[rMS-RPBEl] AlY8 (I4/mmm): density of states within about 0.2 eV of the Fermi energy = 1.679 states/eV per atom
[r²SCAN] BiTeU (P4/nmm), (100)-oriented surface, 4.3 Å thick: total magnetic moment per atom = 0.99 Bohr magnetons per atom
[PET-OMat-S (machine-learned potential)] AuNi4Pt4Sc2Zn (Pmm2): cell volume per atom = 15.1 Å³/atom
[r²SCAN] Mn3Rh2Se8 (C2/m) (remark: not the ground state): density of states within about 0.4 eV of the Fermi energy = 0.253 states/eV per atom, spin polarisation near the Fermi level = 54.85 %, largest atomic spin magnetic moment = 4.461 Bohr magnetons
[HSEsol] Ca2InZn3 (Cm), (010)-oriented surface, 6.8 Å thick: computed VBM–CBM gap = 0.00 eV
[r2SCAN0+SOC] AgInMg2Te4 (I-42m): computed maximum bandgap in the neighbourhood of the Fermi energy = 2.656 eV, computed highest occupied to lowest unoccupied eigenvalue gap = 2.656 eV
[GGA-PBEsol] CrCo3, (0001) film, about 8 Å thick (remark: doubtful): density of states within about 0.2 eV of the Fermi energy = 1.009 states/eV per atom, spin polarisation near the Fermi level = -74.28 %, largest atomic spin magnetic moment = 1.917 Bohr magnetons
[r²SCAN] L12 AuCu3 (Pm-3m), Ni substituting for Au, 1 in 8 (remark: doubtful): substitutional energy = 0.29 eV
[PBEsol+DMFT] SbSiTi (P4/nmm): largest lasting magnetic moment of any d shell in the paramagnetic regime = 0.119 Bohr magnetons, largest instantaneous d-shell magnetic moment = 1.645 Bohr magnetons, mass enhancement m*/m = 1.114
[GGA-PBEsol] titanium(II) telluride (Pnma), bromine-for-tellurium substitution, on 1 of 16 sublattice sites: substitutional energy = 0.36 eV
[HSE06] ScO2 (C2/m), Se substituting for O (next to 4 Sc), 1 in 16: substitutional energy = 6.42 eV
[r²SCAN] Ru3V5 (Cmmm): density of states within about 0.4 eV of the Fermi energy = 0.875 states/eV per atom
[r²SCAN] Ni2ScZn (P4/mmm) (remark: doubtful): average electron speed at the Fermi level = 4.594 10⁵ m/s
[GGA-PBEsol] AuBi2Sr, (100) thin film, approximately 7 Å thick, indexed in the ordered unit cell, with Eu on the outermost Sr sites: total magnetic moment per atom = 1.15 Bohr magnetons per atom
[r²SCAN] CoGaSc2 (Fm-3m), (110)-oriented surface, 9.0 Å thick (remark: not the ground state; doubtful: it includes the strain energy of another functional's geometry): γ_surf = 1.59 J m-2
[HSE03] Mg7In (C2/m), Ag substituting for In, 1 in 4: density of states within about 0.4 eV of the Fermi energy = 0.381 states/eV per atom